First-principles data

According to PBEsol, a neutral missing Se atom (VSe) (site 3 of 6) in a sheet of ordered InSe$_{0.75}$S$_{0.25}$ (supercell of 32 atoms) (remark: doubtful) has an ionization energy of 5.57 eV.